Calculated properties

With SCAN, we obtain for AlInS3 (space group Cc, No. 9) a computed band gap of 2.12 eV.
With HSE06, we obtain for the (1 0 0) surface plane of ordered Si0.5Ge0.5O2 (space group P21, No. 4) (13.2 Å thick layer) a computed band gap of 2.71 eV.
In the lab, bulk KF (rock salt, Fm-3m) shows a band gap of 10.8 eV (mostly low-temperature values). Calculations on the (001) surface of KF (space group Fm-3m) (21.3 Å film) with PBE+D4 yield a computed band gap of 5.37 eV.
Calculations on a (100) film of VO2 (about 11 Å thick) with PBE yield a computed band gap of 0.00 eV.
With r2SCAN, we obtain for zinc-blende CTi a computed band gap of 0.68 eV.
Calculations on a free-standing 2D crystal of ordered W0.5Mo0.5O3 (space group Pm, No. 6) (1-layer) with rVV10 yield a computed band gap of 1.23 eV.
Calculations on a (111) slab of CdF2 (≈10 Å thick, F → Br substitution at the outermost F sites) with PBE yield a computed band gap of 2.07 eV.
In the lab, bulk BN (hexagonal, P63/mmc) shows a band gap of 6.0 eV. With HSE06, we obtain for the (11-20) surface of w-BN (space group P63mc) (6.4 Å film) a computed band gap of 5.03 eV.
In experiments on bulk PbS (NaCl type, Fm-3m), the band gap is 0.42 eV. With LDA (VWN), we obtain for the (1 1 0) surface plane of galena (PbS) (space group Fm-3m, No. 225) (8.5 Å thick layer) a computed band gap of 1.29 eV.
With PBE, we obtain for AgAu3Pt (space group P1, No. 1) a computed band gap of 0.00 eV.
As measured, In0.5Al0.5N (alloy, wurtzite, P63mc) has an optical gap of 2.56 eV (film, sputtered on sapphire, degenerate n-type 10^20-10^21 cm-3, Burstein-Moss shifted). With PBE, we obtain for the (11-20) surface plane of ordered In0.5Al0.5N (space group P3m1, No. 156) (9.9 Å thick layer) a computed band gap of 1.05 eV.
Calculations on a free-standing 2D crystal of alpha-BrNZr (3-layer slab) with HSE06@PBE yield a computed band gap of 3.13 eV.